Simulation summary

compound	space group	case	measured	theory	remark	result
MoRe3S4Te4	R3m	Br substituting for S (next to 3 Re), 1 in 8	-	r2SCAN	-	substitution energy 1.68 eV
hexagonal niobium molybdenum nitride (NbMoN<sub>2</sub>)	P-6m2, #187	point defect V<sub>Nb</sub>[0], 36-atom cell, from the pure elements	-	SevenNet-l3i5 (machine-learned potential)	-	defect formation enthalpy ΔH<sub>f</sub> 0.14 eV
orthorhombic Fe-Pt-Pd compound Fe<sub>2</sub>PtPd	Pmmm, #47	-	-	PBE	doubtful: it includes the strain energy of another functional's geometry	heat of formation -0.17 eV/atom
monoclinic scandium tantalum niobium oxide (Sc<sub>2</sub>TaNbO<sub>8</sub>)	P2, #3	-	-	SevenNet-0 (machine-learned potential)	-	heat of formation -3.15 eV/atom
monoclinic WMoS<sub>2</sub>Se<sub>2</sub>	Cm, #8	nanosheet, 1 layer	-	optB88-vdW	doubtful	IP 5.24 eV
orthorhombic ordered Hf<sub>0.5</sub>Ti<sub>0.5</sub>O<sub>2</sub>	P2<sub>1</sub>2<sub>1</sub>2, #18	point defect Nb<sub>Ti</sub>, 1 in 4	-	SevenNet-0 (machine-learned potential)	-	substitution energy 1.61 eV
monoclinic ordered W<sub>0.5</sub>Mo<sub>0.5</sub>Te<sub>2</sub>	P2<sub>1</sub>/m, #11	-	-	r2SCAN+D3(BJ)	-	density of electronic states g(E) within roughly 0.4 eV on either side of the Fermi level 0.287 states/eV per atom
monoclinic Al<sub>3</sub>As<sub>2</sub>P	Cc, #9	-	-	PET-OMat-S (machine-learned potential)	-	longitudinal sound velocity v<sub>l</sub> (polycrystalline) 6.309 km/s; transverse wave speed c<sub>T</sub> in a polycrystalline solid 3.611 km/s; θ<sub>D</sub>^el 422.5 K
rhombohedral GeSb<sub>2</sub>STe<sub>3</sub>	R3m, #160	nanosheet, 1 layer	-	rev-vdW-DF2	doubtful	IP 4.70 eV
M'-type yttrium tantalate(010) slab	-	11.1 Å film	-	PBE	-	surface formation energy 0.58 J/m^2
orthorhombic ordered W<sub>0.75</sub>Mo<sub>0.25</sub>S<sub>2</sub>	Pmm2, #25	point defect Fe<sub>W</sub> (site 2 of 3), 1 in 6	-	r2SCAN+D3(BJ)	-	calculated E<sub>gap</sub> (HOMO-LUMO) 0.000 eV
tetragonal Hf<sub>3</sub>TiCN<sub>3</sub>(110) slab	P4mm, #99	9.0 Å film	-	r2SCAN+rVV10	doubtful: it includes the strain energy of another functional's geometry	surface formation energy 1.93 J/m^2
ThSc3As4	Pm-3m	La substituting for Th, 1 in 4	-	PBEsol	doubtful	substitution energy -0.05 eV
monoclinic ThTe<sub>2</sub>I<sub>2</sub>	C2/m, #12	nanosheet, 3 layers	-	PBEsol	-	IP 5.39 eV
rock-salt hafnium nitride(001) slab	-	4.5 Å film	HfN (Fm-3m): work function 3.7 eV	PBE	-	vacuum work function 2.77 eV
orthorhombic tridymite (silica)	C222<sub>1</sub>, #20	(110) slab, 4.4 Å film	SiO2 (phase not stated): electron affinity 0.9 eV	LDA	-	electron affinity 3.39 eV
orthorhombic palladium nickel silicide (PdNiSi<sub>2</sub>)	Pmn2<sub>1</sub>, #31	(010) slab, 5.4 Å film	-	LDA	doubtful: it includes the strain energy of another functional's geometry	surface formation energy 2.08 J/m^2
orthorhombic ordered MoAs<sub>0.5</sub>P<sub>0.5</sub>(100) slab	Pmn2<sub>1</sub>, #31	8.3 Å film	-	PBE	-	average nearest-neighbour interatomic distance 2.421 Å; slab thickness between the outermost nuclei 6.907 Å; smallest interatomic separation 2.326 Å
cubic antiperovskite Sr<sub>3</sub>PbO	-	-	-	LAK	-	heat of formation -1.61 eV/atom
trigonal ordered In<sub>0.5</sub>Ga<sub>0.5</sub>Sb(11-20) slab	P3m1, #156	4.5 Å film	-	HSE03	-	electron affinity 3.63 eV
monoclinic ordered Cs<sub>0.8</sub>Rb<sub>0.2</sub>F(010) slab	C2/m, #12	6.4 Å film	-	PBE	-	surface formation energy 0.27 J/m^2
tetragonal ordered Mg<sub>0.6</sub>Zn<sub>0.4</sub>O	I4/mmm, #139	-	-	WC	-	calculated energy gap 2.18 eV
Cu2GaAlS4	I-4	Si substituting for Al, 1 in 4	-	PBE	-	substitution energy 2.81 eV
rhombohedral SnBiSbTe<sub>4</sub>	R3m, #160	point defect V<sub>Te</sub>[0] (next to 3 Bi and 3 Sn), 28-atom cell	-	vdW-DF-C09	doubtful	calculated E<sub>gap</sub> (HOMO-LUMO) 0.200 eV